First-principles data

The N–Y complex (N$_{i}$–Y$_{Al}$) in wurtzite aluminum nitride (charge +1, spin 1, about C1 symmetry, nucleus: Al with 5 N at 1.85 to 2.30 Å, 2.3 Å from the atom with the most spin) was studied in r2SCAN on HSE06 geometries (remark: the isotropic part lacks core polarization), where its a$_{iso}$(²⁷Al) equals 6.46 MHz and its ²⁷Al anisotropic hyperfine constant b (A∥ = a + 2b) equals 2.17 MHz.